Simulation summary

According to PBEsol, S4SeSr5 (C2/m, No. 12) (remark: doubtful) has an average electron effective mass of 0.39 m0.